Computed values

When H2MnO2 (space group C2/m) (-2% (001) biaxial strain) is calculated with rev-vdW-DF2, the maximum first-shell bond length around hydrogen is 0.980 angstrom and the ε⊥ (normal to the (001) plane) is 1.535 %.

When C2H8IN (space group C2/m) (at 4.5 GPa) is calculated with r2SCAN+D3(BJ), the maximum first-shell bond length around hydrogen is 1.084 angstrom and the ΔV/V is -20.00 %.

When C14H14N4O6 (space group P-1) (external pressure of 3 GPa) is calculated with r2SCAN+D3(BJ), the maximum first-shell bond length around hydrogen is 1.099 angstrom and the ΔV/V is -10.48 %.

When C11H7AuIN (space group P-1) (external pressure of 4 GPa) is calculated with r2SCAN+D3(BJ), the maximum first-shell bond length around hydrogen is 1.081 angstrom and the ΔV/V is -17.46 %.

We ran r2SCAN+D3(BJ) on C14H12O8S4 (space group P-1) (+3.6% uniaxial strain along [100]) and found that its maximum first-shell bond length around hydrogen is 1.090 angstrom and its ⟨ε⊥⟩ is -1.309 %.

We ran HSE06+D3 on C7H4Br2O (space group P21/m) (-1.5% biaxial strain in the (010) plane) and found that its maximum first-shell bond length around hydrogen is 1.084 angstrom and its ε⊥ (normal to the (010) plane) is 0.872 %.

We ran HSE06+D3 on C16H11N3 (space group P-1) (external pressure of 3 GPa) and found that its maximum first-shell bond length around hydrogen is 1.083 angstrom and its ΔV/V is -14.75 %.

We ran r2SCAN+D3(BJ) on Na2H11PO8 (space group Pmn2_1) (uniaxial strain ∥ [100]: +3%) and found that its maximum first-shell bond length around hydrogen is 1.411 angstrom and its ⟨ε⊥⟩ is -0.796 %.

We ran r2SCAN+D3(BJ) on C2H4N4 (space group P2_1/c) (external pressure of 0.5 GPa) and found that its maximum first-shell bond length around hydrogen is 1.040 angstrom and its ΔV/V is -2.869 %.

We ran r2SCAN+D3(BJ) on C7H3ClN2O2 (space group P-1) and found that its maximum first-shell bond length around hydrogen is 1.083 angstrom.

We ran HSE06+D3 on C4H12Ag2N4O8Pt (space group P21/c) (at 1 GPa) and found that its maximum first-shell bond length around hydrogen is 1.019 angstrom and its ΔV/V is -5.372 %.

When C6H18Cl4P2Si (space group P2_1/c) (external pressure of 2 GPa) is calculated with HSE06+D3, the maximum first-shell bond length around hydrogen is 1.090 angstrom and the ΔV/V is -10.73 %.

When SnSr2H8 (space group C2/m) (+1% (001) biaxial strain) is calculated with HSE06 hybrid DFT, the maximum first-shell bond length around hydrogen is 2.426 angstrom and the ε⊥ (normal to the (001) plane) is -0.510 %.

When C7H5NO5 (space group P-1) (+0.75% biaxial strain in the (001) plane) is calculated with HSE06+D3, the maximum first-shell bond length around hydrogen is 1.082 angstrom.

When C14H10N4O4 (space group P-1) (external pressure of 2 GPa) is calculated with HSE06+D3, the maximum first-shell bond length around hydrogen is 1.080 angstrom and the ΔV/V is -11.42 %.

We ran r2SCAN+D3(BJ) on C6H4ClNO2 (space group P1) and found that its maximum first-shell bond length around hydrogen is 1.083 angstrom.